Calculated properties

InGa3Se2S2 [No. 156] | PET-OMat-S+D3(BJ) (machine-learned potential) | shear modulus (Hill average) 19.57 GPa | Young's modulus (Hill average) 48.97 GPa | elastic constant C11 90.78 GPa | elastic constant C12 25.80 GPa | elastic constant C13 10.34 GPa | elastic constant C33 43.95 GPa
ordered Sn0.5Si0.5O2 [No. 20] | MACE-MPA-0 (machine-learned potential) | shear modulus (Hill average) 19.84 GPa | Young's modulus (Hill average) 44.30 GPa | highest zone-centre vibration of the computed cell 990.0 cm⁻¹ | Poisson's ratio (Hill average) 0.116 | longitudinal speed of sound in a polycrystal 3.748 km/s | transverse speed of sound in a polycrystal 2.469 km/s
MnFe2Pd3Ni6 [No. 6] | MACE-MPA-0 (machine-learned potential) | shear modulus (Hill average) 82.61 GPa | Young's modulus (Hill average) 214.9 GPa
Nb2RuCo [No. 123] | MACE-MPA-0 (machine-learned potential) (remark: not the ground state) | shear modulus (Hill average) 43.94 GPa | Young's modulus (Hill average) 122.9 GPa | elastic constant C11 269.9 GPa | elastic constant C12 157.6 GPa | elastic constant C13 179.1 GPa | elastic constant C33 237.7 GPa